First-principles data

Formula & System & Theory & Remark & Overall reaction energy per atom removed [eV] \\
\hline
SrF2 surface with (111) orientation & reaction Sr* + 2 F* + NH3(g) → Sr vacancy + SrF(NH2)(g) + HF(g) at a top Sr atom (originally bonded to 7 F), 1.29 nm² slab cell & r2SCAN+rVV10 & this method missed its lab check on which materials etch & 8.48 \\
six-coordinated surface site of ScF3(100) & reaction Sc* + 3 F* + 3 CH3OH(g) → Sc vacancy + Sc(OCH3)3(g) + 3 HF(g) at a top Sc atom (originally bonded to 6 F), 1.62 nm² slab cell & rev-vdW-DF2//r2SCAN+rVV10 & r2SCAN+rVV10 missed its lab check on which materials etch; includes a rearrangement of the surface; the vacancy's form may be peculiar to r2SCAN+rVV10 & 5.88 \\
F-terminated m-HfO2(-111) (18.3 F nm⁻²) & reaction Hf* + 4 F* + pyridine(g) → Hf vacancy + HfF4(py)(g) (py = pyridine) at a top Hf atom (originally bonded to 6 F; already out on the surface, 6.3 Å from its lattice site), with surface reconstruction, 1.31 nm² surface cell & RPBE//r2SCAN+rVV10 & not checked against measurements; the surface has many rebuilt forms, and lower ones may exist; the surface is metastable, as it has a lower form & 0.21 \\
MnCl2 surface with (10-14) orientation & reaction Mn* + 2 Cl* + 2 THF(g) → Mn vacancy + MnCl2(THF)2(g) at a top Mn atom (originally bonded to 5 Cl), 1.58 nm² slab cell & r2SCAN+rVV10 & not checked against measurements & 0.86 \\
MgF2(110) & reaction Mg* + 2 F* + CH3COOH(g) → Mg vacancy + MgF(CH3COO)(g) + HF(g) at a top Mg atom (originally bonded to 5 F), 1.58 nm² cell & RPBE//r2SCAN+rVV10 & r2SCAN+rVV10 missed its lab check on which materials etch & 4.02 \\
LaCl3 surface with (10-10) orientation & reaction La* + 3 Cl* + iPrOH(g) → La vacancy + LaCl2(OiPr)(g) + HCl(g) at a top La atom (originally bonded to 8 Cl), 1.96 nm² slab cell & r2SCAN+rVV10 & this method missed its lab check on which materials etch & 5.35 \\
BaF2 surface with (111) orientation & reaction Ba* + 2 F* + HNMe2(g) → Ba vacancy + BaF(NMe2)(g) + HF(g) at a top Ba atom (originally bonded to 7 F), 1.48 nm² slab cell & r2SCAN+rVV10 & this method missed its lab check on which materials etch & 7.69 \\
HfF4(100) with one added HfF4 unit & reaction Hf* + 4 F* + CO(g) → HfF4(CO)(g) at the added Hf atom (originally bonded to 6 F), 1.52 nm² slab cell & RPBE//r2SCAN+rVV10 & not checked against measurements & -0.24 \\
CuCl2 surface with (001) orientation & reaction Cu* + 2 Cl* + 2 SMe2(g) → Cu vacancy + CuCl2(SMe2)2(g) at a top Cu atom (originally bonded to 4 Cl), 1.67 nm² slab cell & RPBE//r2SCAN+rVV10 & not checked against measurements; a lower magnetic state may exist; its electronic state is in doubt & 0.11 \\
ZnF2 surface with (110) orientation & reaction Zn* + 2 F* + 2 PMe3(g) → Zn vacancy + ZnF2(PMe3)2(g) at a top Zn atom (originally bonded to 5 F), 1.65 nm² slab cell & r2SCAN+rVV10 & not checked against measurements & 1.90 \\
α-AlF3(01-12) at its sixfold site & reaction Al* + 3 F* + 2 H2O(g) → Al vacancy + AlF(OH)2(g) + 2 HF(g) at a top Al atom (originally bonded to 6 F), 1.92 nm² cell & r2SCAN+rVV10 & this method missed its lab check on which materials etch & 6.70 \\
PbF2(111) in the β phase & reaction Pb* + 2 F* + 2 H(Me2amd)(g) → Pb vacancy + Pb(Me2amd)2(g) + 2 HF(g) (Me2amd = N,N'-dimethylacetamidinate) at a top Pb atom (originally bonded to 7 F), 1.35 nm² slab cell & rev-vdW-DF2//r2SCAN+rVV10 & r2SCAN+rVV10 missed its lab check on which materials etch; may include a rearrangement of the surface; the vacancy's form may be peculiar to r2SCAN+rVV10 & 3.83 \\
α-PdCl2(110) & reaction Pd* + 2 Cl* + 2 CH3CN(g) → Pd vacancy + PdCl2(CH3CN)2(g) at a top Pd atom (originally bonded to 4 Cl), 1.55 nm² cell & RPBE//r2SCAN+rVV10 & not checked against measurements & 0.33 \\
β-ZrF4(100) slab with one ZrF4 unit added & reaction Zr* + 4 F* + 2 Hdmae(g) → ZrF2(dmae)2(g) + 2 HF(g) (dmae = 2-dimethylaminoethoxide) at the added Zr atom (originally bonded to 6 F), 1.54 nm² slab cell & rev-vdW-DF2//r2SCAN+rVV10 & r2SCAN+rVV10 missed its lab check on which materials etch & 1.20 \\
fluorinated (110)-oriented rutile SnO2 with a surface fluorine concentration of 9.3 atoms nm⁻² & reaction Sn* + 4 F* + 4 Ga(NMe2)3(g) → Sn vacancy + Sn(NMe2)4(g) + 4 GaF(NMe2)2(g) at a top Sn atom (originally bonded to 5 O and 1 F), 1.29 nm² slab cell & RPBE//r2SCAN+rVV10 & r2SCAN+rVV10 missed its lab check on which materials etch; sensitive to the slab's thickness & 1.97 \\
bare bixbyite Y2O3(111) & reaction Y* + 3 HCl(g) + THF(g) → Y vacancy holding 3 H + YCl3(THF)(g) at a top Y atom (originally bonded to 5 O), 1.94 nm² cell & RPBE//r2SCAN+rVV10 & not checked against measurements & -1.82 \\